Calculated properties

harmonic transition-state theory on rev-vdW-DF2 run on reaction Hf(CH3NCH2)(N(CH3)2)2(Cp)* → Hf(N(CH3)2)2(Cp)* + CH3NCH2* on Si-terminated HfSi(210) (axes b < c < a) (remark: this method missed its lab check on barriers; no saddle was found on the path) finished: decadic logarithm of the forward rate coefficient in s⁻¹ at 200 °C = 10.9, decadic logarithm of the forward rate coefficient in s⁻¹ at 300 °C = 11.5, decadic logarithm of the forward rate coefficient in s⁻¹ at 400 °C = 12.0, common logarithm of the rate constant of the back reaction in s⁻¹ per site, at 300 °C and unit coverages = 3.3
PW6B95-D3(BJ)//ωB97X-D3(BJ) run on the gas-phase ligand exchange WO2(C2H5)Cl + Zn(C2H5)2 → WO2(C2H5)2 + Zn(C2H5)Cl (remark: not checked against measurements) finished: 298 K reaction enthalpy = -27.8 kJ/mol
r²SCAN run on indium zinc oxide (amorphous, 2 In per 1 Zn), O atom (bonded to 3 In; 3.39 Å from the defect) at an O vacancy holding two H (charge 0; as two H on metals; the missing O was bonded to 4 In; nearest metals In at 1.9 Å, In at 2.1 Å, In at 2.4 Å, In at 2.6 Å and In at 3.4 Å) (remark: not checked against measurements; a learned potential made the glass; with the core hole its sign may differ) finished: O 1s XPS binding energy shift (initial-state approximation) referenced to the mean of all O sites in the defect-free film = 0.16 eV, O 1s binding energy shift in the initial-state approximation, relative to the same atom without the defect = 0.06 eV
HSE run on fluorite CeO₂, iron interstitial (Feᵢ) (remark: a lower state may be missing; a further charge may be stable; this method missed its lab check) finished: highest stable charge state = 6 e, lowest stable defect charge state = 0.00 e
rev-vdW-DF2 run on the reaction HfCpCl3(g) + (CH3)3CNH2(g) → HfN(s) + CH3C(CH2)CH3(g) + 5/2 C2H2(g) + 3 HCl(g) (remark: this method missed its lab check, putting depositions too far uphill) finished: reaction energy (electronic) = 8.67 eV, Gibbs free energy change at 200 °C for gaseous reactants and products each at 1 bar = 4.84 eV, Gibbs free energy change at 300 °C for gaseous reactants and products each at 1 bar = 4.17 eV, Gibbs free energy change at 400 °C for gaseous reactants and products each at 1 bar = 3.50 eV
HSE run on hexagonal La₂O₃, nickel on the lanthanum site (Ni_La), charge -1, spin 1, about C3v symmetry, nucleus: La with 7 O at 2.37 to 2.86 Å, 3.94 Å from the atom with the most spin, mean of 6 alike (remark: hardly checked against measurements for such a metal; the isotropic part lacks core polarization) finished: ¹³⁹La Fermi contact hyperfine coupling = 2.41 MHz, lanthanum-139 axial hyperfine parameter b (with A∥ = a + 2b) = 0.41 MHz
TASK on r2SCAN geometries run on CdTe (F-43m) with Sb on 1.56% of the Te sites (2.3×10²⁰ cm⁻³), periodic array of neutral dopants, at the undoped r2SCAN+rVV10 lattice, no spin-orbit coupling (remark: not checked against measurements; its carriers are neither clearly free nor bound) finished: valence-band velocity renormalisation factor relative to the pristine band, unfolded, at one hole per dopant = 0.80, spectral weight kept by the valence band after unfolding, at the nominal E_F for one hole per dopant = 56 %, Sb share of the valence band at the Fermi level for one hole per dopant = 19 %, share of the band on the replaced atom before doping, valence band, at the level that one hole per dopant would reach = 1.3 %
rev-vdW-DF2 run on α-cristobalite SiO₂(101) surface with 4.9 single silanol groups per nm², band of the torsion of OH bonded to Mo (mixed with the motion of the slab's own bonds; one mode per cell) at the reacting site after the step O-MoCl4* + H2O → O-MoCl3(OH)* + HCl (earlier: MoCl5 binds at O-H and loses Cl as HCl), simulation cell of 1.6 nm² (remark: such values missed their lab check in r2SCAN+rVV10; the product may have lower forms; less sure, as it couples to atoms that were held) finished: ω_harm = 765 cm⁻¹
HSE06 on r2SCAN+rVV10 geometries run on freestanding (110)-oriented tetragonal HfO₂ (P42/nmc) thin film with a thickness of 8 cation layers, indexing cell: 3.6 × 3.6 × 5.2 Å, in-plane lattice: relaxed, reference area: as cut, surfaces: bare (remark: not checked against measurements; the k-mesh can miss a band edge) finished: electron affinity (E_vac − bulk E_C), higher-E_vac face = 2.91 eV, electron affinity (EA) based on the bulk conduction band edge, on the side where the vacuum level is lower = 2.82 eV
r2SCAN on r2SCAN+rVV10 geometries run on 2H-MoTe2 (P63/mmc) with Se on 6.25% of the Te sites (1.6×10²¹ cm⁻³), bulk layered crystal, periodic array of neutral dopants, at the undoped r2SCAN+rVV10 lattice, no spin-orbit coupling (remark: not checked against measurements) finished: height of the K conduction valley above the conduction band minimum, undoped host = 0.139 eV, shift on doping of the K conduction valley relative to the conduction band minimum = -0.044 eV, depth of the valence valley at K below the valence band edge in the undoped host = 0.071 eV, doped-minus-undoped depth of the valence valley at K below the valence band edge = 0.044 eV
HSE run on c-BN, manganese on the boron site (Mn_B), charge +2, spin 1, about Td symmetry, nucleus: B with 4 N at 1.55 to 1.56 Å, 5.13 Å from the atom with the most spin, mean of 12 alike (remark: in a test radical the isotropic part was over 25% off the all-electron value) finished: A(¹¹B) principal value (smallest in magnitude) = 0.02 MHz, intermediate-magnitude principal value of the ¹¹B hyperfine tensor = 0.23 MHz, largest-magnitude principal value of A(¹¹B) = 0.54 MHz, core spin-polarisation contribution to the ¹¹B Fermi contact term = 0.02 MHz
r2SCAN+rVV10 run on Zr(NEtMe)4 adsorbed on hydroxylated bixbyite In2O3(111), with 3.4 bridging OH per nm², adsorbed as the whole molecule, 0.56 per square nanometre (remark: not checked against measurements; at best metastable, as a reacted form is lower in r2SCAN+rVV10; a bond of the surface opens) finished: binding energy to the surface (negative if bound) = -1.87 eV
r2SCAN+rVV10 run on a shorted capacitor of polar (Pca21) Hf0.5Zr0.5O2 (001) between Cr(110) electrodes, 8 cation planes thick, ordered alloy, bcc Cr strained to fit the film, abrupt single-domain model, polarization counted from cubic fluorite, polarized from bottom to top, with one O moved from the film's outermost layer into the electrode at the bottom interface, one per 79 Å², neutral cell, planes counted from the interface that the polarization points away from (remark: not checked against measurements; the electrode is strained by up to 5.4%) finished: PDOS of cation plane 7 at the Fermi level = 0.0074 per eV per cation, PDOS of cation plane 8 at the Fermi level = 0.17 per eV per cation
r²SCAN run on Ru in No. 194, ordered alloy with nickel at a site fraction x = 1/16 on the ruthenium sublattice, neutral Ru₁₅Ni supercell, space group P6̄m2, uniaxial tension along [0001], all other stress components relaxed (remark: run without spin, though a magnetic state lies lower at the highest stress) finished: elastic strain energy per atom under a tensile strain of 10.8% = 207.0 meV/atom, elastic strain energy per atom under a tensile strain of 12.5% = 256.9 meV/atom, elastic strain energy per atom under a tensile strain of 15% = 329.0 meV/atom
optB88-vdW//rev-vdW-DF2 run on reaction Al(CH3)3* → Al(CH3)2* + CH3* on Al-terminated θ-CuAl2(001) precovered with 1.1 iPr-amd per nm², 1.83 nm² cell, iPr-amd: N,N'-diisopropylacetamidinate (remark: the same calculation in rev-vdW-DF2 missed its lab check on clean surfaces' barriers; the clean surface's cell may differ in width) finished: ΔE_a,app (covered − clean), with gas-phase reference states = 0.08 eV
r2SCAN ΔSCF on r2SCAN+rVV10 geometries run on clean m-ZrO₂(1̄11), C atom (bonded to H, C and 2 Co) of intact adsorbed dicobalt hexacarbonyl tert-butylacetylene, adsorption density 0.75 nm⁻² (remark: its lab check passed, but had no case like this; at best metastable, as a reacted form is lower; less sure, as electrons probably drifted into a level that the hole pulls down) finished: E_B(C 1s) (adsorbate-free surface E_vac = 0, calibrated to one experimental line) = 288.69 eV
GGA-PBEsol run on fcc Co, substitutional platinum dopant (Pt_Co) (remark: the same calculation in RPBE missed its lab check) finished: Ω_rel = 5.5 Å3, strain derivative of the formation energy under tensile biaxial strain in the (111) plane = -120 meV/%, dE_f/dε (uniaxial stress ∥ [100], tensile ε > 0) = -22 meV/%
r2SCAN on PBEsol geometries run on W in Im-3m, randomly placed Mo atoms on W sites, 12.0 per 100 lattice sites finished: approx. W share of PDOS(E_F) = 86 %, approx. Mo share of PDOS(E_F) = 14 %
r2SCAN on HSE06 geometries run on cubic Y₂O₃, fluorine on the oxygen site complexed with fluorine on the oxygen site (F_O–F_O), charge -1, spin 1/2, about C1 symmetry, nucleus: F with 4 Y at 2.33 to 2.42 Å, 1 F at 2.49 Å and 4 O at 2.58 to 2.65 Å, part of the defect, 4.5 Å from the atom with the most spin (remark: in a test radical the isotropic part was over 25% off the all-electron value) finished: isotropic ¹⁹F hyperfine coupling constant = 0.29 MHz, ¹⁹F axial hyperfine parameter (A∥ − a_iso)/2 = 0.28 MHz
rev-vdW-DF2 run on dissociation of adsorbed Ta(CH₃OH)(CH₃O)(NH₂) to adsorbed Ta(CH₃O)(NH₂) and CH₃OH on N-terminated ε-TaN(101̄1) finished: Ta-O bond length in the transition state (breaking bond) = 3.65 Å, absolute value of the transition-state imaginary frequency, frozen slab = 63 cm⁻¹, transition-state net Bader charge of the adsorbate = 0.62 e, ZPE difference between transition state and initial state = -0.02 eV
HSE run on a Ge dangling bond (backed by three Ge) with added F near the interface of SiO2 on Ge(001), 1.0 Å into the Ge from interface 2 (remark: one site in one model; the site was built around H, so may be tight; a lower structure may be missing; not checked against measurements) finished: passivation reaction energy referenced to molecular F₂ (E_F at Ge mid-gap, negative = exothermic) = -3.20 eV, energy of passivation by HF with elimination of 1/2 H₂ (E_F midway between the Ge VBM and CBM, negative if exothermic) = -0.29 eV
GGA-PBEsol run on Al in No. 225, Nb solute substituting for Al at the edge dislocation with Burgers vector 1/2⟨110⟩, dislocation with b = 1/2⟨110⟩ lying along ⟨112⟩ in the (111) slip plane, defect–image distance 9.8 Å along the line finished: distance between Nb and its closest neighboring atom at the core = 2.70 Å, Loewdin partial charge of the niobium atom at the dislocation core = 0.11 e, distance r from the core center, most stable site = 1.2 Å, excess Voronoi volume of its most stable site in the clean dislocation core = -1.4 %
HSE06 on r2SCAN geometries run on amorphous In-Ga oxide (In:Ga = 1:5), O atom (bonded to 3 Ga; 2.02 Å from the defect) at interstitial H (charge +1; as a hydroxyl; nearest metals Ga at 2.4 Å, Ga at 2.5 Å, Ga at 2.7 Å, Ga at 2.7 Å and In at 3.5 Å) (remark: such values missed their lab check; a learned potential made the glass; includes a lasting rearrangement of the glass) finished: ¹⁷O quadrupolar coupling constant C_Q = 4.97 MHz
r2SCAN-D4/SMD//B3LYP-D4 run on the aqueous cleavage of the Si-N bond of Si(NH2)2F-NHSiH3 (a cluster model of silicon nitride) by OH⁻, 6 further explicit waters, etchant at 1 mol/L, associative path (remark: this method missed its lab check; in ωB97M-V/SMD it lies below a neighboring minimum, so is no barrier from that side) finished: Gibbs free energy change from the isolated reactants to the third transition state (coupled Si-N cleavage and H transfer) at 25 °C = 4.0 kJ/mol